Calculated properties

## BaZnSi (P6_3/mmc)
HSE06 results
N(E) within ~0.2 eV of E_F: 0.162 states/eV per atom

## HfMnIrRh (F-43m)
HSE06 results
N(E) within ~0.2 eV of E_F: 0.194 states/eV per atom
spin polarization P close to the Fermi level: 80.10 %
largest on-site spin moment: 4.314 μB

## (010) MgZr3Pt2PdAl2 surface (Amm2), 12.4 Å film
HSE06 results
N(E) within ~0.2 eV of E_F: 0.524 states/eV per atom

## PdAg2 (I4/mmm), (001) surface, 17.8 Å film
HSE06 results
N(E) within ~0.2 eV of E_F: 0.279 states/eV per atom

## (110) HfTaW2Si2 surface (Fmm2), 8.7 Å film
HISS results
N(E) within ~0.2 eV of E_F: 0.507 states/eV per atom

## Hf2NbC3 (P-3m1)
vdW-DF3-opt2 results
N(E) within ~0.2 eV of E_F: 0.270 states/eV per atom

## BaCu4P2 (C2/m), (110) surface, 11.4 Å film
PBEsol results
N(E) within ~0.2 eV of E_F: 0.338 states/eV per atom

## (110) Pd4AgO8 surface (C2/m), 15.6 Å film
PBEsol results
N(E) within ~0.2 eV of E_F: 0.466 states/eV per atom

## (110) TiWB2 surface (Amm2), 6.6 Å film
r²SCAN results
N(E) within ~0.2 eV of E_F: 0.376 states/eV per atom

## (001) Zr3NbN3 surface (Cmcm), 4.6 Å film
r2SCAN+SOC results
N(E) within ~0.2 eV of E_F: 0.429 states/eV per atom

## SrMg2Ag2Sn2 (R-3m)
HSE06 results
N(E) within ~0.2 eV of E_F: 0.200 states/eV per atom

## MnNi2Al3, (110) film, about 8 Å thick, with Ga for the outermost Al
LDA results
N(E) within ~0.2 eV of E_F: 0.468 states/eV per atom
spin polarization P close to the Fermi level: -8.10 %
largest on-site spin moment: 3.398 μB

## Pt5Zn4Ga (P4/mmm), (110) surface, 8.0 Å film
rev-vdW-DF2 results
remark: doubtful
N(E) within ~0.2 eV of E_F: 0.398 states/eV per atom

## (111) WAl surface (Fd-3m), 10.8 Å film
PBEsol+SOC results
N(E) within ~0.2 eV of E_F: 0.502 states/eV per atom

## Mn2Fe2Co (R3m)
LDA results
N(E) within ~0.2 eV of E_F: 1.554 states/eV per atom

## MoPt3 (I4/mmm)
mBEEF results
N(E) within ~0.2 eV of E_F: 0.733 states/eV per atom
mean Fermi velocity ⟨v_F⟩: 4.461 10⁵ m/s

## (110) Ti5Ru4Pd surface (P4/mmm), 8.7 Å film
PBEsol results
N(E) within ~0.2 eV of E_F: 0.747 states/eV per atom

## In3Al2N4As (R3m)
r2SCAN+SOC results
N(E) within ~0.2 eV of E_F: 0.053 states/eV per atom

## CoNi5 (P4/mmm)
MS-B86bl results
N(E) within ~0.2 eV of E_F: 1.045 states/eV per atom
spin polarization P close to the Fermi level: -70.59 %
largest on-site spin moment: 1.847 μB

## SrPd5Bi2 (Immm), (001) surface, 11.5 Å film
PBEsol results
N(E) within ~0.2 eV of E_F: 0.667 states/eV per atom

## Ti2Cr (I4/mmm)
HSE06 results
N(E) within ~0.2 eV of E_F: 1.045 states/eV per atom
mean Fermi velocity ⟨v_F⟩: 3.066 10⁵ m/s

## Hf2Pd2Au, (001) surface slab, about 10 Å thick (on the ordered crystal's own axes), with Ag for the outermost Au
HISS results
N(E) within ~0.2 eV of E_F: 0.486 states/eV per atom

## YHf4Ru5 (P4/mmm)
PBEsol results
N(E) within ~0.2 eV of E_F: 0.238 states/eV per atom
G_Hill: 92.85 GPa
Young's modulus (Voigt–Reuss–Hill average): 239.3 GPa
elastic modulus C11: 362.9 GPa
elastic modulus C12: 108.1 GPa
elastic modulus C13: 101.5 GPa

## La2CuSi (R3m)
r²SCAN results
N(E) within ~0.2 eV of E_F: 0.705 states/eV per atom
mean Fermi velocity ⟨v_F⟩: 3.518 10⁵ m/s

## VMoRu (P4/nmm), (100) surface, 7.5 Å film
r²SCAN results
N(E) within ~0.2 eV of E_F: 0.899 states/eV per atom

## (11-20) Sc4IrCu2In surface (R-3m), 11.6 Å film
PBEsol results
N(E) within ~0.2 eV of E_F: 0.730 states/eV per atom

## (11-20) HfTiN surface (P3m1), 15.5 Å film
r²SCAN results
N(E) within ~0.2 eV of E_F: 0.718 states/eV per atom

## (101) Pd2Ge surface (I4/mmm), 13.3 Å film
PBEsol results
N(E) within ~0.2 eV of E_F: 0.289 states/eV per atom

## Mg2CuNiGe2 (Ibam), (010) surface, 6.2 Å film
r²SCAN results
N(E) within ~0.2 eV of E_F: 0.636 states/eV per atom

## (001) RhBi2 surface (P2_1/c), 12.3 Å film
r²SCAN results
N(E) within ~0.2 eV of E_F: 0.487 states/eV per atom

## (100) CuSn2 surface (Pnma), 5.3 Å film
HSEsol results
remark: doubtful
N(E) within ~0.2 eV of E_F: 0.471 states/eV per atom

## Y4ZnC2Bi (P-6m2), (11-20) surface, 5.4 Å film
HSE06 results
N(E) within ~0.2 eV of E_F: 0.415 states/eV per atom